First-principles data

| Crystal | Space group | System | Method | Remark | Electron effective mass [m₀] |
|---|---|---|---|---|---|
| Ca4Al6O13 | I-43m | - | PBE | - | 0.46 |
| BN | #194 | (0001)-plane biaxial strain: -0.5% | GLLB-SC | - | 0.72 |
| ordered ZnSe0.5S0.25Te0.25 | #6 | (010)-plane biaxial strain: -0.75% | PBE+D4 | - | 0.12 |
| PbSnF2I2 | P4mm | - | GLLB-SC | - | 0.42 |
| MnZn4S5 | #156 | - | PBE | - | 2.46 |
| HfZr3O8 | P-4m2 | - | PBE | - | 0.87 |
| In3AlGa2Se6 | - | two-dimensional (2D) nanosheet, isotropic in-plane strain of +2.4% | PBEsol | - | 0.17 |
| ordered Cd0.25Zn0.75O | #215 | - | LDA | doubtful: the gap is so narrow that the bands may be inverted | 0.06 |
| KYTi2O6 | #38 | same cell size and shape as KYHf2O6 | r2SCAN | - | 2.93 |
| PbSnF2Br2 | #99 | same cell size and shape as PbSnF2Cl2 | PBE | - | 0.37 |
| SiGeN2O | #4 | - | PBE | - | 0.43 |
| ordered Si2.5Ge0.5N4 | #6 | (100)-plane biaxial strain: -0.8% | GFN1-xTB (tight binding) | - | 0.89 |
| ordered MoS0.5Se1.5 | #187 | (0001)-plane biaxial strain: -1.5% | PBE+D3(BJ) | - | 0.60 |
| ordered InP0.5As0.5 | #115 | under 4 GPa pressure | PBE | doubtful: the gap is so narrow that the bands may be inverted | 0.02 |
| defect chalcopyrite HgGa2S4 | I-4 | +2% uniaxial strain along [001], other dimensions held | PBE | - | 0.19 |
| PbSrHf2O6 | #99 | - | PBE | - | 0.50 |
| ordered AlAs0.75Sb0.25 | #8 | (010)-plane biaxial strain: +0.5% | PBE | - | 0.10 |
| GePb2O6 | #5 | - | mBJ | - | 0.32 |
| CdI2-type HfS2 | - | uniaxially strained by +2% along [1-100], zero transverse strain | LDA | doubtful | 0.54 |
| Pb2SnTiO6 | P4mm | - | r2SCAN | - | 0.55 |
| In2Ga2Al3As7 | #119 | - | r2SCAN | - | 0.08 |
| cotunnite-type SnCl2 | Pnma | +1.5% biaxial strain in the (100) plane | GLLB-SC | doubtful | 1.13 |
| dolomite-type Mg0.5Cd0.5CO3 | #148 | shear strain of +1.8% between the [1-100] and [0001] directions | GLLB-SC | - | 0.87 |
| Ba2LaTaO6 | C2/m | - | PBEsol | doubtful | 0.75 |